Computed values

According to HSE06, the point defect P$_{\mathrm{B}}$ in Rh$_6$BSn$_4$ (#194) (site fraction 1/4) has a density of states within about 0.4 eV of the Fermi level of 0.190 states/eV per atom.